## cubic BAs, ruthenium interstitial (Ru_i)
DD-RSH-CAM results
remark: a lower state may be missing; this method missed its lab check on levels
emission bandwidth at 300 K for electron capture by a center of charge +1: 0.32 eV

## neutral Cs atom interacting with a neutral Re atom in vacuum, lowest electronic state found, relative to the separate atoms
scalar-relativistic MP2 results
remark: not checked against measurements
interatomic potential at 0.5 Å: 4338.7 eV
interatomic potential at 0.6 Å: 2409.1 eV
interatomic potential at 0.7 Å: 1392.8 eV
interatomic potential at 0.8 Å: 829.3 eV
interatomic potential at 0.9 Å: 516.3 eV
interatomic potential at 1 Å: 330.0 eV

## monoclinic Ga2O3, substitutional copper on the gallium site (Cu_Ga), charge -1, spin 1/2, on the Ga site with 6 O at a mean 2.00 Å, about C1 symmetry, nucleus: O with 3 Ga at 1.83 to 2.01 Å and 1 Cu at 2.25 Å, 2.25 Å from the atom with the most spin
HSE06 results
¹⁷O A_iso: -5.14 MHz
axial component of the ¹⁷O hyperfine tensor, (A∥ − A_iso)/2: -2.77 MHz
¹⁷O quadrupole coupling constant: 3.67 MHz
η_EFG: 0.86
net unpaired spin inside the atomic Voronoi polyhedron: 0.010 electrons
s-orbital spin population in the atom's PAW sphere: 0.001 electrons

## hexagonal BaSn3 [P6_3/mmc, hexagonal], r2SCAN structure
r²SCAN + Boltzmann transport with a constant mean free path results
remark: not checked against measurements
transverse ordinary magnetoresistance Δρ/ρ_0 (three-axis mean, B × mean free path = 100 T·nm): 3.0 %
transverse ordinary magnetoresistance Δρ/ρ_0 (three-axis mean, B × mean free path = 1000 T·nm): 58 %
longitudinal orbital MR (three-axis average, field × mean free path = 100 T nm): 1.5 %
longitudinal orbital MR (three-axis average, field × mean free path = 1000 T nm): 23 %